Relaxed structures from a DFT study of these cases:
- a Si vacancy with 3 N in place of 3 C beside it near the interface of nitrided SiO2 on the polar faces of 4H-SiC
- a Si vacancy near the interface of nitrided SiO2 on the polar faces of 4H-SiC

They can include metastable forms and reference structures, such as a clean host or a free molecule. Learned potentials proposed many of the starting structures, and made any amorphous part.

A periodic cell (C80H3N16O62Si121, charge +2, net moment 1 μB), relaxed in r2SCAN:
282
Lattice="11.0972 0 0 -0.4268 11.089 0 -0.4669 -0.38 26.8402" pbc="T T T"
C 7.977 0.718 0.558
C 2.015 2.074 0.736
C 3.272 7.301 0.698
C 0.197 7.963 0.688
C 10.118 2.957 0.813
C 6.327 6.534 0.765
N 4.992 1.399 0.945
C 1.202 5.072 0.886
N 8.362 8.807 0.902
N 5.39 9.589 0.885
N 10.533 10.991 0.92
N 7.083 3.628 0.989
N 4.178 4.3 0.996
N 9.237 5.842 1.021
N 2.436 10.271 0.964
Si 9.718 1.155 1.322
Si 5.011 7.872 1.282
Si 1.98 8.569 1.333
Si 10.035 9.307 1.299
Si 7.09 10.029 1.262
Si 1.564 0.345 1.379
Si 6.669 1.922 1.359
Si 3.742 2.606 1.378
Si 0.751 3.347 1.442
Si 8.766 4.154 1.438
Si 5.828 4.795 1.446
Si 2.93 5.532 1.439
Si 8.036 7.095 1.407
Si 4.124 10.78 1.375
Si -0.171 6.267 1.472
C 9.672 1.158 3.237
C 4.977 7.795 3.208
C 1.976 8.521 3.245
C 10.114 9.263 3.227
C 7.114 10.053 3.199
C 1.563 0.402 3.278
C 6.693 1.881 3.262
C 3.694 2.611 3.287
C 0.731 3.353 3.319
C 8.819 4.11 3.316
C 5.839 4.848 3.321
C 2.866 5.584 3.316
C -0.133 6.309 3.333
C 7.965 7.079 3.288
C 4.124 10.759 3.272
Si 6.26 0.164 3.887
Si 3.267 0.892 3.917
Si 0.288 1.626 3.909
Si 8.391 2.376 3.897
Si 5.404 3.11 3.915
Si 2.437 3.851 3.931
Si 10.534 4.583 3.933
Si 7.541 5.352 3.923
Si 4.568 6.087 3.911
Si 1.577 6.812 3.915
Si 9.675 7.562 3.907
Si 6.684 8.321 3.858
Si 3.695 9.03 3.869
Si 0.709 9.767 3.89
Si 8.822 10.51 3.851
C 6.256 0.165 5.798
C 3.265 0.898 5.833
C 0.289 1.634 5.826
C 8.392 2.379 5.8
C 5.399 3.116 5.822
C 2.427 3.861 5.832
C 10.536 4.595 5.829
C 7.538 5.352 5.81
C 4.563 6.09 5.808
C 1.573 6.824 5.816
C 9.672 7.567 5.801
C 6.679 8.31 5.774
C 3.696 9.032 5.786
C 0.714 9.775 5.811
C 8.819 10.51 5.767
Si 9.668 1.138 6.401
Si 6.684 1.887 6.419
Si 3.692 2.621 6.447
Si 0.722 3.363 6.431
Si 8.811 4.115 6.401
Si 5.833 4.851 6.421
Si 2.86 5.595 6.419
Si -0.144 6.339 6.405
Si 7.961 7.08 6.409
Si 4.982 7.814 6.413
Si 1.998 8.549 6.429
Si 10.099 9.29 6.411
Si 7.111 10.025 6.401
Si 4.125 10.752 6.426
Si 1.566 0.403 6.461
C 9.667 1.141 8.293
C 6.68 1.896 8.318
C 8.804 4.13 8.283
C 5.83 4.848 8.319
C 2.863 5.596 8.315
C -0.151 6.355 8.293
C 7.964 7.078 8.311
C 4.983 7.81 8.311
C 1.998 8.555 8.337
C 10.102 9.298 8.31
C 7.112 10.023 8.302
C 4.123 10.754 8.336
C 1.564 0.4 8.431
C 3.679 2.622 8.374
C 0.715 3.373 8.364
Si 7.954 0.656 8.925
Si 4.981 1.385 8.948
Si 10.049 2.879 8.852
Si 7.114 3.625 8.935
Si 1.144 5.163 8.884
Si 9.248 5.847 8.919
Si 6.257 6.578 8.934
Si 3.285 7.32 8.949
Si 0.283 8.075 8.935
Si 8.396 8.804 8.933
Si 10.927 -0.084 8.973
Si 1.983 2.12 8.998
Si 4.133 4.359 8.956
Si 5.414 9.522 8.952
Si 2.443 10.249 9.024
N 10.751 -0.111 10.736
C 10.057 2.87 10.719
C 7.956 0.666 10.819
C 4.963 1.367 10.843
C 7.138 3.627 10.847
C 1.135 5.229 10.779
C 9.268 5.85 10.833
C 6.271 6.574 10.832
C 0.294 8.131 10.847
C 8.416 8.806 10.831
N 2.594 10.111 10.802
N 2.083 2.367 10.888
C 4.16 4.36 10.861
C 3.284 7.303 10.852
C 5.427 9.511 10.863
Si 0.609 3.534 11.061
Si 9.687 1.131 11.369
Si 6.698 1.893 11.449
Si 7.972 7.093 11.415
Si 10.114 9.371 11.432
Si 3.779 2.64 11.485
Si 8.857 4.125 11.453
Si 5.868 4.861 11.466
Si 2.87 5.594 11.452
Si -0.151 6.393 11.482
Si 4.99 7.778 11.488
Si 2.02 8.566 11.456
Si 7.124 10.023 11.452
Si 4.121 10.719 11.465
C 1.373 2.655 12.349
C 9.775 1.175 13.239
C 6.757 1.901 13.316
C 2.829 5.492 13.345
C 7.987 7.093 13.276
C 1.996 8.508 13.345
C 10.146 9.368 13.347
C 7.14 10.029 13.344
C 3.82 2.582 13.399
C 8.933 4.114 13.409
C 5.904 4.843 13.37
C -0.137 6.327 13.432
C 4.97 7.725 13.416
C 4.154 10.718 13.369
Si 2.328 3.682 13.623
Si 0.439 1.707 13.655
Si 8.482 2.372 13.915
Si 7.611 5.378 13.884
Si 9.644 7.663 13.914
Si 3.705 8.99 13.94
Si 8.842 10.577 13.923
Si 6.306 0.178 13.958
C 1.637 0.378 14.044
Si 5.519 3.135 14.021
Si 4.553 5.957 14.042
Si 1.597 6.737 14.013
Si 6.694 8.29 13.973
Si 3.418 0.886 14.134
Si 0.736 9.691 14.133
Si 10.527 4.696 14.267
C 0.721 3.365 14.638
O 8.53 2.19 15.549
O 7.827 5.495 15.508
H 6.7 8.279 15.453
N 9.41 7.812 15.626
O 3.486 8.927 15.562
O 8.671 10.755 15.564
N 6.418 0.428 15.697
O 3.794 1.003 15.728
H 0.801 3.223 15.72
O 4.524 5.643 15.673
N 5.507 3.128 15.771
N 1.684 6.709 15.79
N 0.724 9.277 15.851
O 10.382 5.341 16.131
Si 8.041 0.759 16.203
Si 8.927 6.331 16.328
Si 2.156 8.349 16.281
Si 5.219 1.499 16.354
Si 5.031 4.493 16.739
Si 10.442 8.688 16.713
Si 0.641 6.122 17.038
O -0.126 7.422 17.606
O 6.116 5.196 17.715
O 8.025 0.87 17.777
O 3.927 3.885 17.803
O 8.378 6.538 17.787
O 2.549 8.245 17.804
O 9.799 9.559 17.895
O 5.088 1.563 17.965
O 1.047 5.481 18.487
Si 6.947 6.304 18.539
O 6.146 7.707 18.623
O 0.35 0.543 18.795
Si 4.055 2.561 18.765
O 2.612 1.849 18.895
Si 7.668 0.37 19.277
Si 2.507 8.725 19.337
O 2.122 10.29 19.349
O 6.064 10.331 19.277
Si 10.053 10.405 19.255
Si 1.796 0.631 19.538
Si 5.613 8.814 19.694
O 9.044 -0.271 19.793
O 4.016 8.64 19.886
O 7.43 5.77 19.966
Si 0.66 6.246 19.973
O 1.434 7.694 20
O 7.429 1.704 20.142
O 10.129 6.136 20.092
O 4.604 2.836 20.242
O -0.34 9.751 20.59
Si 8.803 5.466 20.78
O 8.934 3.845 20.874
O 1.491 0.793 21.131
O 6.271 8.445 21.11
Si 7.918 2.672 21.362
O 1.185 5.571 21.357
Si 5.121 2.611 21.761
Si 0.246 10.649 21.842
O 6.55 3.363 21.906
O 5.418 1.059 22.143
O 8.58 6.103 22.233
O 7.637 10.395 22.172
O 8.642 1.811 22.523
Si 6.623 9.188 22.49
O 10.558 0.069 22.754
O 3.988 3.111 22.777
O 1.279 9.886 22.824
Si 8.998 0.309 23.019
Si 1.288 5.748 22.974
O 5.313 9.793 23.208
O 2.335 6.898 23.423
O 7.322 8.13 23.443
Si 5.285 0.216 23.524
O 1.828 4.35 23.548
Si 7.727 6.582 23.503
O 6.399 5.673 23.683
O -0.1 6.109 23.715
O 3.733 0.199 23.899
Si 3.181 3.652 24.057
Si 2.043 10.342 24.189
O 8.655 0.002 24.589
O 4.575 7.301 24.678
O 6.161 0.84 24.758
O 4.192 4.67 24.803
Si 5.29 5.852 24.835
O 8.64 6.531 24.815
Si 2.975 7.496 24.78
O 2.555 9.029 24.954
O 1.509 0.124 25.148
O 2.646 2.526 25.089
Si 10.134 6.051 25.088
O -0.061 2.151 25.224
O 8.268 2.367 25.356
Si 7.612 0.859 25.509
O 9.989 4.472 25.473
Si 1.418 1.649 25.694
Si 9.731 2.915 25.827
O 2.522 6.681 26.124
O -0.288 7.149 26.12
O 6.12 5.876 26.218
H 0.781 4.693 26.635

A periodic cell (C80H3N16O62Si121, charge +3), relaxed in r2SCAN:
282
Lattice="11.0972 0 0 -0.4268 11.089 0 -0.4669 -0.38 26.8402" pbc="T T T"
C 7.976 0.719 0.554
C 2.012 2.074 0.733
C 3.263 7.286 0.675
C 0.206 7.948 0.67
C 10.115 2.957 0.809
C 6.317 6.529 0.757
N 4.99 1.398 0.944
C 1.198 5.065 0.882
N 8.366 8.806 0.904
N 5.389 9.592 0.884
N 10.533 10.991 0.92
N 7.079 3.628 0.987
N 4.173 4.296 0.995
N 9.232 5.842 1.02
N 2.437 10.275 0.963
Si 9.713 1.159 1.317
Si 5.013 7.886 1.285
Si 1.983 8.588 1.337
Si 10.036 9.315 1.298
Si 7.092 10.036 1.255
Si 1.563 0.35 1.376
Si 6.668 1.922 1.355
Si 3.738 2.602 1.377
Si 0.747 3.341 1.44
Si 8.761 4.151 1.436
Si 5.821 4.788 1.447
Si 2.924 5.517 1.44
Si 8.037 7.097 1.409
Si 4.125 10.787 1.374
Si -0.175 6.255 1.471
C 9.672 1.155 3.233
C 4.971 7.792 3.201
C 1.978 8.516 3.236
C 10.117 9.257 3.223
C 7.113 10.051 3.194
C 1.563 0.401 3.276
C 6.692 1.879 3.259
C 3.692 2.609 3.286
C 0.729 3.35 3.318
C 8.816 4.108 3.313
C 5.835 4.845 3.319
C 2.862 5.58 3.313
C -0.136 6.306 3.329
C 7.959 7.077 3.287
C 4.123 10.759 3.271
Si 8.819 10.513 3.849
Si 6.259 0.166 3.887
Si 3.266 0.892 3.919
Si 0.286 1.625 3.91
Si 8.388 2.376 3.897
Si 5.401 3.108 3.916
Si 2.434 3.846 3.933
Si 10.532 4.578 3.934
Si 7.537 5.348 3.924
Si 4.563 6.082 3.912
Si 1.574 6.807 3.915
Si 9.673 7.558 3.908
Si 6.683 8.322 3.859
Si 3.696 9.035 3.873
Si 0.708 9.771 3.893
C 6.255 0.163 5.795
C 3.264 0.896 5.833
C 0.287 1.63 5.825
C 8.391 2.376 5.797
C 5.397 3.113 5.822
C 2.425 3.857 5.832
C 10.535 4.591 5.828
C 7.536 5.348 5.808
C 4.56 6.088 5.806
C 1.571 6.821 5.813
C 9.67 7.564 5.798
C 6.676 8.307 5.771
C 3.694 9.031 5.784
C 0.713 9.772 5.808
C 8.818 10.506 5.763
Si 9.666 1.136 6.401
Si 6.683 1.884 6.42
Si 0.721 3.358 6.433
Si 8.809 4.111 6.402
Si 5.831 4.847 6.423
Si 2.857 5.592 6.422
Si -0.145 6.335 6.407
Si 7.959 7.075 6.41
Si 4.979 7.81 6.415
Si 1.996 8.545 6.431
Si 10.097 9.285 6.412
Si 7.108 10.021 6.402
Si 4.124 10.75 6.428
Si 1.566 0.401 6.463
Si 3.69 2.619 6.451
C 9.664 1.138 8.291
C 6.679 1.894 8.316
C 8.801 4.127 8.282
C 5.827 4.845 8.318
C 2.86 5.592 8.317
C -0.152 6.351 8.294
C 7.961 7.075 8.308
C 4.98 7.808 8.31
C 1.997 8.552 8.336
C 10.1 9.295 8.308
C 7.109 10.02 8.3
C 4.122 10.752 8.335
C 1.562 0.397 8.431
C 3.677 2.619 8.377
C 0.712 3.369 8.366
Si 7.952 0.652 8.926
Si 4.982 1.382 8.949
Si 10.045 2.875 8.852
Si 7.112 3.622 8.937
Si 1.141 5.157 8.887
Si 9.246 5.844 8.921
Si 6.255 6.575 8.935
Si 0.282 8.072 8.936
Si 8.393 8.801 8.933
Si 10.924 -0.086 8.973
Si 1.983 2.117 9.001
Si 4.133 4.356 8.959
Si 3.283 7.317 8.95
Si 5.412 9.519 8.953
Si 2.443 10.247 9.024
N 10.749 -0.112 10.733
C 10.047 2.865 10.719
C 7.954 0.662 10.818
C 4.969 1.363 10.842
C 7.136 3.625 10.847
C 1.131 5.217 10.787
C 9.265 5.848 10.832
C 6.268 6.572 10.831
C 0.292 8.128 10.845
C 8.413 8.804 10.828
N 2.593 10.111 10.801
N 2.091 2.351 10.91
C 4.159 4.357 10.861
C 3.281 7.3 10.85
C 5.423 9.508 10.861
Si 0.59 3.528 11.067
Si 9.682 1.125 11.37
Si 7.969 7.092 11.416
Si 10.111 9.369 11.43
Si 6.701 1.891 11.453
Si 3.797 2.637 11.492
Si 8.851 4.126 11.459
Si 5.867 4.86 11.47
Si 2.869 5.591 11.455
Si -0.155 6.392 11.485
Si 4.987 7.775 11.49
Si 2.018 8.563 11.455
Si 7.121 10.021 11.454
Si 4.121 10.719 11.469
C 1.404 2.623 12.317
C 9.77 1.176 13.239
C 6.757 1.902 13.318
C 2.827 5.49 13.344
C 7.985 7.094 13.275
C 1.997 8.51 13.339
C 10.143 9.371 13.341
C 7.137 10.028 13.344
C 3.826 2.582 13.402
C 8.932 4.116 13.411
C 5.903 4.844 13.371
C -0.139 6.329 13.43
C 4.968 7.724 13.415
C 4.151 10.721 13.369
Si 2.332 3.675 13.617
Si 0.429 1.702 13.662
Si 8.48 2.373 13.92
Si 7.609 5.381 13.886
Si 9.642 7.666 13.913
Si 3.706 8.991 13.938
Si 8.838 10.577 13.924
Si 6.306 0.181 13.964
C 1.631 0.39 14.04
Si 5.524 3.136 14.029
Si 4.552 5.955 14.047
Si 1.595 6.74 14.01
Si 6.692 8.29 13.975
Si 3.417 0.89 14.142
Si 0.735 9.697 14.112
Si 10.523 4.703 14.272
C 0.724 3.363 14.623
O 7.828 5.5 15.508
H 6.698 8.277 15.454
O 8.533 2.189 15.552
N 9.41 7.819 15.623
O 3.491 8.935 15.559
O 8.671 10.755 15.563
N 6.419 0.43 15.7
O 3.795 1.004 15.732
H 0.808 3.221 15.705
O 4.521 5.642 15.675
N 5.509 3.129 15.776
N 1.683 6.723 15.784
N 0.725 9.286 15.833
O 10.385 5.346 16.119
Si 8.043 0.76 16.208
Si 8.926 6.339 16.329
Si 2.163 8.359 16.279
Si 5.22 1.5 16.362
Si 5.034 4.496 16.746
Si 10.44 8.701 16.708
Si 0.644 6.132 17.035
O -0.126 7.433 17.597
O 6.122 5.203 17.715
O 8.029 0.87 17.781
O 3.931 3.889 17.809
O 8.381 6.544 17.788
O 2.545 8.254 17.801
O 9.81 9.579 17.888
O 5.087 1.564 17.971
O 1.048 5.49 18.481
Si 6.949 6.31 18.543
O 6.147 7.712 18.625
O 0.345 0.56 18.812
Si 4.058 2.566 18.773
O 2.614 1.86 18.909
Si 7.669 0.37 19.282
Si 2.506 8.735 19.336
O 2.116 10.298 19.342
O 6.061 10.337 19.28
Si 10.054 10.414 19.259
Si 1.796 0.64 19.548
Si 5.612 8.819 19.695
O 8.614 10.806 19.797
O 4.014 8.647 19.885
O 7.435 5.778 19.97
Si 0.664 6.253 19.968
O 1.436 7.699 19.998
O 7.438 1.705 20.147
O 10.135 6.143 20.093
O 4.613 2.843 20.248
O -0.337 9.75 20.589
Si 8.809 5.471 20.78
O 8.941 3.851 20.876
O 1.499 0.788 21.144
O 6.267 8.449 21.112
Si 7.93 2.675 21.364
O 1.194 5.572 21.35
Si 5.133 2.609 21.763
Si 0.249 10.643 21.843
O 6.562 3.359 21.917
O 5.421 1.054 22.142
O 8.592 6.105 22.238
O 7.629 10.405 22.177
O 8.66 1.815 22.525
Si 6.619 9.193 22.49
O 10.561 0.056 22.761
O 4.006 3.108 22.788
O 1.279 9.875 22.828
Si 9.003 0.31 23.017
Si 1.301 5.745 22.962
O 5.309 9.788 23.217
O 2.347 6.898 23.418
O 7.323 8.137 23.444
Si 5.283 0.214 23.522
O 1.84 4.352 23.545
Si 7.736 6.593 23.5
O 6.411 5.678 23.691
O -0.082 6.111 23.716
O 3.731 0.198 23.904
Si 3.19 3.65 24.058
Si 2.04 10.343 24.188
O 8.66 0.009 24.592
O 4.577 7.301 24.701
O 6.157 0.841 24.759
O 4.194 4.675 24.813
Si 5.295 5.85 24.833
O 8.654 6.549 24.816
Si 2.98 7.506 24.767
O 2.548 9.029 24.964
O 2.648 2.531 25.095
Si 10.141 6.047 25.073
O 1.508 0.124 25.151
O -0.061 2.156 25.223
O 8.263 2.375 25.356
Si 7.609 0.864 25.499
O 9.99 4.477 25.477
Si 1.418 1.65 25.688
Si 9.729 2.916 25.82
O 2.522 6.681 26.126
O -0.273 7.161 26.116
O 6.123 5.883 26.224
H 0.778 4.68 26.632

A periodic cell (C80H3N16O62Si121, charge +2, net moment 1 μB), relaxed in r2SCAN:
282
Lattice="11.0972 0 0 -0.4268 11.089 0 -0.4669 -0.38 26.8402" pbc="T T T"
C 7.982 0.712 0.552
C 2.018 2.067 0.732
C 3.267 7.279 0.681
C 0.211 7.94 0.682
C 10.121 2.949 0.81
C 6.323 6.521 0.761
N 4.997 1.388 0.942
C 1.204 5.058 0.882
N 8.375 8.796 0.909
N 5.397 9.582 0.885
N 10.538 10.981 0.92
N 7.085 3.618 0.988
N 4.181 4.287 0.995
N 9.238 5.834 1.024
N 2.444 10.266 0.962
Si 9.719 1.15 1.318
Si 5.022 7.879 1.295
Si 10.042 9.308 1.311
Si 7.101 10.026 1.259
Si 1.569 0.342 1.377
Si 6.675 1.911 1.357
Si 3.745 2.592 1.378
Si 0.753 3.332 1.443
Si 8.767 4.141 1.442
Si 2.931 5.507 1.443
Si 8.045 7.089 1.419
Si 1.988 8.584 1.351
Si 4.133 10.778 1.377
Si 5.829 4.779 1.451
Si -0.168 6.245 1.48
C 9.68 1.143 3.231
C 4.979 7.779 3.204
C 1.986 8.504 3.241
C 10.125 9.244 3.229
C 7.122 10.038 3.196
C 1.571 0.389 3.272
C 6.702 1.866 3.256
C 3.701 2.598 3.281
C 0.736 3.339 3.316
C 8.824 4.095 3.314
C 5.845 4.836 3.319
C 2.871 5.57 3.311
C -0.128 6.294 3.332
C 7.969 7.063 3.294
C 4.132 10.746 3.269
Si 6.267 0.153 3.891
Si 3.273 0.881 3.921
Si 0.293 1.614 3.914
Si 8.397 2.363 3.904
Si 5.413 3.097 3.914
Si 2.442 3.835 3.934
Si 10.538 4.566 3.94
Si 7.547 5.333 3.935
Si 4.57 6.069 3.919
Si 1.581 6.793 3.924
Si 9.683 7.545 3.921
Si 6.692 8.31 3.869
Si 3.704 9.024 3.882
Si 0.714 9.763 3.902
Si 8.826 10.503 3.859
C 6.264 0.145 5.793
C 3.273 0.881 5.824
C 0.296 1.614 5.818
C 8.402 2.358 5.8
C 5.414 3.1 5.806
C 2.436 3.844 5.82
C 10.542 4.576 5.824
C 7.55 5.327 5.818
C 4.567 6.071 5.809
C 1.579 6.803 5.816
C 9.682 7.544 5.808
C 6.685 8.288 5.774
C 3.703 9.014 5.784
C 0.722 9.757 5.807
C 8.827 10.492 5.767
Si 9.68 1.122 6.417
Si 6.692 1.868 6.422
Si 3.711 2.608 6.44
Si 0.731 3.345 6.435
Si 8.829 4.087 6.426
Si 5.842 4.829 6.43
Si 2.864 5.571 6.437
Si -0.131 6.309 6.43
Si 7.97 7.054 6.423
Si 4.987 7.79 6.425
Si 2.004 8.526 6.438
Si 10.107 9.267 6.422
Si 7.117 10.002 6.41
Si 4.131 10.735 6.432
Si 1.576 0.387 6.474
C 9.676 1.123 8.304
C 6.682 1.874 8.309
C 3.706 2.612 8.325
C 0.728 3.352 8.321
C 8.827 4.091 8.308
C 5.84 4.83 8.317
C 2.862 5.571 8.325
C -0.134 6.32 8.314
C 7.971 7.054 8.314
C 4.985 7.788 8.313
C 2.002 8.533 8.33
C 10.108 9.275 8.308
C 7.115 9.998 8.3
C 4.125 10.735 8.328
C 1.574 0.391 8.418
Si 7.953 0.634 8.921
Si 4.973 1.372 8.942
Si 10.11 2.853 8.9
Si 7.121 3.598 8.937
Si 1.151 5.095 8.936
Si 9.258 5.818 8.936
Si 6.264 6.555 8.947
Si 0.29 8.049 8.94
Si 8.402 8.778 8.945
Si -0.157 -0.106 8.978
Si 2.014 2.138 8.985
Si 4.142 4.337 8.962
Si 3.283 7.295 8.961
Si 5.411 9.502 8.957
Si 2.44 10.231 9.023
N 2.063 2.372 10.738
N 10.294 10.934 10.73
C 7.916 0.64 10.805
C 4.915 1.359 10.837
C 10.148 2.82 10.782
C 7.135 3.594 10.832
C 1.145 5.128 10.835
C 9.272 5.814 10.835
C 6.27 6.552 10.84
C 0.294 8.106 10.835
C 8.405 8.773 10.839
N 2.585 10.08 10.784
C 4.16 4.339 10.868
C 3.279 7.287 10.856
C 5.41 9.493 10.855
Si 9.644 1.087 11.337
Si 0.761 3.377 11.322
Si 6.652 1.872 11.437
Si 8.865 4.067 11.425
Si 7.977 7.054 11.44
Si 3.667 2.618 11.452
Si 5.869 4.834 11.478
Si 2.872 5.58 11.465
Si -0.129 6.361 11.46
Si 4.984 7.762 11.495
Si 2.009 8.549 11.47
Si 10.103 9.331 11.451
Si 7.102 9.993 11.453
Si 4.093 10.706 11.461
C 9.676 1.079 13.213
C 0.733 3.198 13.18
C 6.697 1.88 13.303
C 8.889 4.054 13.349
C 7.99 7.059 13.304
C 7.093 9.995 13.34
C 3.707 2.596 13.376
C 5.907 4.835 13.388
C 2.861 5.56 13.367
C -0.128 6.325 13.38
C 4.969 7.733 13.418
C 1.974 8.498 13.357
C 10.122 9.325 13.365
C 4.113 10.717 13.356
Si 0.349 1.419 13.473
Si 2.431 3.844 13.844
Si 10.604 4.575 13.838
C 1.611 0.349 13.87
Si 8.431 2.333 13.893
Si 7.639 5.343 13.932
Si 3.678 8.987 13.946
Si 8.784 10.499 13.931
Si 6.252 0.155 13.952
Si 5.463 3.129 14.003
Si 9.656 7.615 13.952
Si 6.688 8.263 13.983
Si 3.321 0.875 14.09
Si 4.58 5.988 14.054
Si 1.577 6.748 14.073
Si 0.725 9.71 14.142
C 0.844 3.726 14.787
O 8.487 2.155 15.521
H 0.623 2.936 15.506
O 7.948 5.433 15.538
H 6.707 8.256 15.463
O 3.483 8.918 15.566
O 8.598 10.717 15.56
N 6.357 0.418 15.689
O 3.729 1.002 15.682
O 4.541 5.667 15.682
N 9.5 7.756 15.664
N 5.439 3.122 15.752
N 1.646 6.74 15.846
N 0.741 9.327 15.864
Si 7.983 0.737 16.191
Si 5.144 1.486 16.33
Si 2.148 8.374 16.321
Si 8.996 6.293 16.432
O 10.37 5.392 16.638
Si 5.03 4.504 16.742
Si -0.621 8.722 16.736
Si 0.62 6.193 17.174
O 6.13 5.194 17.713
O 0.008 7.599 17.734
O 7.974 0.875 17.765
O 3.927 3.916 17.814
O 8.259 6.735 17.764
O 2.619 8.302 17.837
O 5.014 1.556 17.943
O 9.763 9.642 17.854
Si 6.894 6.357 18.539
O 1.156 5.595 18.603
O 5.993 7.694 18.674
O 0.296 0.62 18.815
Si 4.024 2.584 18.759
O 2.561 1.925 18.91
Si 10.021 10.45 19.232
Si 7.641 0.39 19.272
O 2.072 10.36 19.308
O 6.041 10.352 19.297
Si 2.49 8.801 19.358
Si 1.752 0.693 19.533
Si 5.559 8.849 19.731
O 9.014 -0.247 19.796
O 7.439 5.82 19.953
Si 0.69 6.335 20.024
O 3.97 8.766 19.992
O 7.417 1.736 20.132
O 10.15 6.197 20.122
O 1.447 7.791 20.093
O 4.599 2.83 20.237
O -0.367 9.791 20.571
Si 8.81 5.513 20.763
O 8.928 3.888 20.863
O 1.476 0.824 21.139
O 6.259 8.464 21.128
Si 7.917 2.708 21.342
O 1.198 5.619 21.396
Si 5.123 2.623 21.751
Si 0.23 10.671 21.823
O 6.546 3.386 21.902
O 5.425 1.075 22.151
O 8.584 6.123 22.236
O 7.618 10.428 22.175
O 8.645 1.844 22.508
Si 6.619 9.212 22.498
O 10.551 0.083 22.757
O 3.997 3.128 22.782
O 1.263 9.901 22.813
Si 8.992 0.341 23.002
Si 1.304 5.769 22.995
O 5.314 9.807 23.238
O 2.36 6.913 23.444
Si 5.28 0.234 23.527
Si 7.736 6.614 23.498
O 7.331 8.161 23.454
O 1.836 4.372 23.579
O 6.406 5.704 23.691
O -0.079 6.137 23.744
O 3.724 0.216 23.892
Si 3.192 3.662 24.061
Si 2.032 10.359 24.169
O 8.653 0.032 24.578
O 4.585 7.318 24.738
O 6.148 0.861 24.772
O 4.2 4.686 24.817
Si 5.3 5.862 24.841
O 8.647 6.557 24.821
Si 2.989 7.531 24.783
O 2.551 9.053 24.955
O 1.505 0.133 25.144
O 2.657 2.536 25.097
Si 10.132 6.055 25.087
O -0.054 2.17 25.224
O 8.262 2.385 25.362
Si 7.607 0.873 25.5
O 9.984 4.483 25.484
Si 1.423 1.657 25.687
Si 9.731 2.92 25.825
O 2.518 6.702 26.136
O -0.278 7.167 26.13
O 6.134 5.878 26.23
H 0.781 4.675 26.631
